First-principles data

P4_12_12 TeO2(100) on P2_1 Te2O5(100) by r²SCAN+rVV10 -> work of separation 0.967 J/m², shortest distance across 1.94 Å, interface dipole -1.85 eV
Pm-3m PrCd(110) contact on P6_3mc AlN(11-20) by r²SCAN+rVV10 with HSE06 band edges (remark: this method failed a lab check: a barrier's change between two metals on one substrate; 4f levels left out) -> electron barrier 2.59 eV, hole barrier 3.06 eV
NbW9 (space group R-3m) by r2SCAN -> volume 16.1 Å³/atom
R-3m RbLaS2(10-14) on Pm-3m SrTiO3(100) by r²SCAN+rVV10 with HSE06 band edges -> valence offset (film less substrate) 1.44 eV, conduction offset (film less substrate) 1.53 eV
Yb3Si5 contact to SiGe(100) by r2SCAN -> interface energy 0.573 J/m²
Nb on In2AsP(001) by r2SCAN -> interface energy -0.765 J/m²
R-3m Bi(0001) on F-43m GaP(111)B by r²SCAN+rVV10 (remark: this method failed a lab check: work of separation) -> work of separation 0.630 J/m²
Pm-3m CoGa(110) on P6_3mc CdSe(11-20) by r²SCAN+rVV10 -> shortest distance across 2.44 Å, interface dipole 0.456 eV
P63/mmc Co(0001) on P21/m V2O5(001) by r²SCAN+rVV10 with HSE06 band edges (remark: this method failed a lab check: a barrier's change between two metals on one substrate) -> electron barrier 0.356 eV, hole barrier 2.48 eV
F-43m ZnS(110) on Immm CsS(101), fit 2 by r²SCAN+rVV10 -> work of separation 0.512 J/m², shortest distance across 2.39 Å, interface dipole 3.46 eV
orthorhombic Ca2Bi2O7 (space group Imma, no. 74) by r2SCAN -> formation energy -1.86 eV/atom
F-43m GaAs(111)A on P6_3/mmc SrIn2P2(0001), lattice match 2 by r²SCAN+rVV10 -> work of separation 1.52 J/m², shortest distance across 2.56 Å, interface dipole 0.301 eV
delta-molybdenum mononitride (space group P6_3mc, no. 186) by HSE06 -> magnetic moment 0.00 μB/atom
Fm-3m CaF2(110) on R-3m RbSmO2(10-14) by r²SCAN+rVV10 -> work of separation 1.01 J/m², shortest distance across 2.33 Å, interface dipole 0.710 eV
interface of GaAs with Mg0.375Zn0.625Se, pseudomorphic on GaAs(110) by HSE06 + spin-orbit coupling (remark: this method failed a lab check: barrier for electrons) -> electron barrier from the first layer into the second 0.155 eV
Pnma CaTiO3(010) on Pnma CaSnO3(010) by r²SCAN+rVV10 with HSE06 band edges -> valence offset (film less substrate) 0.280 eV, conduction offset (film less substrate) -0.00164 eV
CaZrO3 (space group R-3) by DD-RSH-CAM with spin-orbit coupling -> calculated excess of the least direct gap over the band gap by DD-RSH-CAM 0.02 eV
Fm-3m ZrO2(111) on Fm-3m HfO2(111) by r²SCAN+rVV10 -> work of separation 2.53 J/m², shortest distance across 2.19 Å, interface dipole -0.0787 eV
P6_3/mmc Ti(0001) contact on Fm-3m CeO2(111) by r²SCAN+rVV10 with HSE06 band edges (remark: this method failed a lab check: a barrier's change between two metals on one substrate) -> electron barrier 0.693 eV, hole barrier 2.78 eV
AlAs0.0625P0.9375/Si0.125Ge0.875 on GaAs0.8125P0.1875(110) by HSE06 + spin-orbit coupling (remark: this method failed a lab check: barrier for electrons) -> electron barrier from the first layer into the second 0.317 eV
W(100)/monolayer MoS2 contact by r²SCAN+rVV10 (remark: the sheet didn't stay whole) -> unrelaxed work of separation 2.67 J/m², spacing 1.96 Å, work function of the contact 4.20 eV, change of vacuum level on adding the sheet 0.645 eV
P63/mmc Ti(0001) on I-42d CuAlS2(101) by r²SCAN+rVV10 with HSE06 band edges (remark: this method failed a lab check: a barrier's change between two metals on one substrate) -> electron barrier 1.29 eV, hole barrier 1.85 eV
interface of MgTe0.75Se0.25 with MgSe0.8125S0.1875, pseudomorphic on GaSb(001) by HSE06 + spin-orbit coupling -> electron barrier from the first layer into the second -0.390 eV, hole barrier from the first layer into the second 1.01 eV, calculated first layer's gap 2.76 eV, calculated second layer's gap 3.38 eV
Fm-3m Ag(100) on Pnma SrSnO3(010) by r²SCAN+rVV10 -> shortest distance across 2.30 Å, interface dipole -0.0690 eV